First-principles data

According to r2SCAN, ordered Ba0.25Sr0.75SnO3 (Pm, monoclinic) has a bulk modulus of 160 GPa.

According to r2SCAN, Y3CBi (Cmcm, orthorhombic) has a bulk modulus of 74 GPa.

According to PBEsol, Ti4AlC2 (Cmcm, orthorhombic) has a bulk modulus of 171 GPa.

According to r2SCAN, La3Ni2In7 (Cmmm) has a bulk modulus of 68 GPa.

At the r2SCAN+rVV10 level, AgZnInS3 (Cm, monoclinic) shows a bulk modulus of 68 GPa.

At the r2SCAN+rVV10 level, SnP2Se3S3 (R3, rhombohedral) shows a bulk modulus of 23 GPa.

At the r2SCAN+rVV10 level, BaB2S4 (Cc, monoclinic) shows a bulk modulus of 36 GPa.

According to r2SCAN+rVV10, orthorhombic InS has a bulk modulus of 34 GPa.

According to r2SCAN+U, Cu2NiSiO5 (C2/c, monoclinic) has a bulk modulus of 102 GPa.

According to PBEsol, La5Bi4Se (Immm, orthorhombic) has a bulk modulus of 56 GPa.

According to r2SCAN+U, Cr2P2O7 (C2/m) has a bulk modulus of 97 GPa.

According to r2SCAN+rVV10, NdFe2Al (Pmma, orthorhombic) has a bulk modulus of 85 GPa.

At the r2SCAN level, Pa3Al (I4/mmm) shows a bulk modulus of 99 GPa.

According to r2SCAN, Li2TeO4 (P4122, tetragonal) has a bulk modulus of 75 GPa.

At the r2SCAN level, Ti3MoB4 (Pm, monoclinic) shows a bulk modulus of 243 GPa.

According to r2SCAN, Zr2GaC MAX phase has a bulk modulus of 137 GPa.

According to r2SCAN+rVV10, V8O (P-1, triclinic) has a bulk modulus of 212 GPa.

According to r2SCAN, ordered Hf0.25Zr0.75N (Pm-3m, cubic) has a bulk modulus of 269 GPa.

At the r2SCAN+rVV10 level, Na2Ge2S5 (Cmcm, orthorhombic) shows a bulk modulus of 23 GPa.

According to PBEsol, V3CAs (Cmcm, orthorhombic) has a bulk modulus of 209 GPa.

At the r2SCAN level, TbCoGa5 (P4/mmm, tetragonal) shows a bulk modulus of 98 GPa.

According to r2SCAN, orthorhombic perovskite YScO3 has a bulk modulus of 178 GPa.

At the r2SCAN+rVV10 level, orthorhombic Ca2Si shows a bulk modulus of 40 GPa.

At the r2SCAN+rVV10 level, TiSn9O20 (C2/m) shows a bulk modulus of 215 GPa.